HISS gives a N<sub>O</sub> center in cubic MgO (Fm-3m) (spin-polarized, total moment 1 μB at charge state 0 and 0 μB at charge state -1) (remark: such values missed their lab check) an E<sub>em</sub>^vert (e⁻ capture, initial q = 0) of 3.25 eV and a vertical excitation energy from the VBM to the defect level, initial charge state 0 of 4.56 eV.